Computed values

Compound & Space group & Theory & Result \\
\hline
Mg$_6$Rh$_5$Sn & #71 & DFT (r2SCAN) & volume-normalised absorption cross-section of a small spherical particle in water over 400–700 nm 24 μm²/μm³; volume-normalised absorption cross-section of a small spherical particle in water over 700–1350 nm 4.0 μm²/μm³ \\
AgNb$_2$Se$_2$S$_4$ & #12 & r²SCAN+rVV10 & Drude plasma frequency 2.18 eV; root-mean-square Fermi velocity 2.41 ×10⁵ m/s; ρ$_0$ × λ 31.2 ×10⁻¹⁶ Ω m²; lowest free-carrier plasma energy 0.69 eV; max. plasma freq. 3.44 eV; resistivity × MFP along the best axis 14.3 ×10⁻¹⁶ Ω m² \\
KLaSiO$_4$ & #62 & DFT (r2SCAN) & electron band mass 9.70 m0 \\
Np$_2$AmO$_6$ & #164 & r²SCAN+U & absorptive part of the interband relative permittivity at 3 eV 1.1; absorptive part of the interband relative permittivity at 5 eV 4.4 \\